[MACE-MPA-0 (machine-learned potential)] Pb9Te2Se in C2/m: cell volume per atom = 33.3 Å³/atom
[DFT (PBEsol)] In3AlO6 (indium aluminum oxide) in P-6m2, uniaxially strained by -0.8% along [11-20]: cell volume per atom = 12.1 Å³/atom
[DFT (PBEsol)] Li7O2Cl3 in I4/mmm, under 1.5 GPa pressure: cell volume per atom = 12.0 Å³/atom
[DFT (PBEsol)] CsRbTl2Hg2S4 in P2, -0.5% biaxial strain in the (001) plane: cell volume per atom = 33.3 Å³/atom